compound & case & theory & remark & result \\
\hline
bare (111) face of copper & reaction C3H7O* → C3H7* + O* at a full inhibitor layer of isopropanol (bound by iPrOH → C3H7O* + ½ H2; 3.4 per nm²), 1.48 nm² of surface per supercell & transition-state theory on r2SCAN+rVV10 & this method missed its lab check on layers' densities and losses; the product can fall back, so it assumes a further step that takes 1 s; the products may lie far above their lowest places; with estimated vibrations & log10 of the net rate per site in s⁻¹ at 150 °C, ignoring competing reactions -13.9; log10 of the net rate per site in s⁻¹ at 250 °C, ignoring competing reactions -11.2; log10 of the net rate per site in s⁻¹ at 350 °C, ignoring competing reactions -9.4; log10 of the net rate per site in s⁻¹ at 450 °C, ignoring competing reactions -8.0 \\
amorphous HfO$_{2}$ film surface with an areal OH density of 6.7/nm² & reaction O-H* + ZrCl4 → O-ZrCl3* + HCl at a full inhibitor layer of (dimethylamino)trimethylsilane (bound by SiMe3(NMe2) + H* → SiC3H9* + C2H7N; 2.5 per nm²), less one molecule per cell,, 10 Pa gas pressure, 1.19 nm² cell & transition-state theory on HSE06-D3(BJ)//r2SCAN+rVV10 & not checked against measurements; one patch of a glass that a learned potential made; with estimated vibrations & log10 of the net rate per site in s⁻¹ at 150 °C, ignoring competing reactions 3.4; log10 of the net rate per site in s⁻¹ at 250 °C, ignoring competing reactions 4.1; log10 of the net rate per site in s⁻¹ at 350 °C, ignoring competing reactions 4.1 \\
clean c-TaN(100), distorted & reaction MoO2Cl2 → MoOCl2* + O* at a full inhibitor layer of pyridine (bound by pyridine → C5H4N* + ½ H2; 5.2 per nm²), 10 Pa gas pressure, 1.54 nm² cell & transition-state theory on r2SCAN+rVV10 & not checked against measurements; the adsorbed precursor is ionized, so this holds only at about one per cell; the ideal slab's distortion is peculiar to this cell; the product can fall back, so it assumes a further step that takes 1 s; the reference layer relaxed to a lower form; with estimated vibrations & log10 of the net rate per site in s⁻¹ at 250 °C, ignoring competing reactions -7.7; log10 of the net rate per site in s⁻¹ at 400 °C, ignoring competing reactions -7.0; log10 of the net rate per site in s⁻¹ at 550 °C, ignoring competing reactions -8.3 \\
amorphous Si3N4 with 4.3 NH2 and 4.3 NH per nm² & reaction [C2H4S2]H* + Ru(EtCp)2 → [C2H4S2]Ru(EtCp)* + EtCpH (Ru(EtCp)2 = bis(ethylcyclopentadienyl)ruthenium) at a full inhibitor layer of 1,2-ethanedithiol (bound by ethanedithiol + NH2* → C2H5S2* + NH3; 3.4 per nm²), 1.16 nm² cell, gas at 10 Pa & transition-state theory on r2SCAN+rVV10 & not checked against measurements; crowded by its periodic images; its edge-sharing tetrahedra may be unusually reactive; one patch of a glass that a learned potential made; the reference layer relaxed to a lower form; the slab has a lower form; with estimated vibrations & log10 of the net rate per site in s⁻¹ at 150 °C, ignoring competing reactions -11.6; log10 of the net rate per site in s⁻¹ at 250 °C, ignoring competing reactions -9.5; log10 of the net rate per site in s⁻¹ at 350 °C, ignoring competing reactions -8.1 \\